{"formula": "TiNb5C4", "sg": "R-3m", "xc": "DFT (r2SCAN)", "net spin moment [Bohr magnetons per atom]": 0.00}
{"formula": "rhombohedral Bi2CuFeO6", "sg": "R3, no. 146", "xc": "r2SCAN+U", "largest local moment [μB]": 3.77, "net magnetization [T]": 0.29, "E(lowest non-FM order) − E(FM) [meV per magnetic atom]": -198}
{"formula": "tetragonal MgAl2GeN4", "sg": "I-42m, no. 121", "xc": "DD-RSH-CAM with spin-orbit coupling", "calculated E_g [eV]": 5.45}
{"formula": "tetragonal Sc4GeSe3", "sg": "I4/mmm, no. 139", "xc": "r2SCAN+rVV10", "density [g cm⁻³]": 5.00, "energy relative to the most stable decomposition products [meV per atom]": -3, "cohesive energy E_c [eV atom⁻¹]": 5.32, "density of states at the Fermi energy [per eV per atom]": 0.40}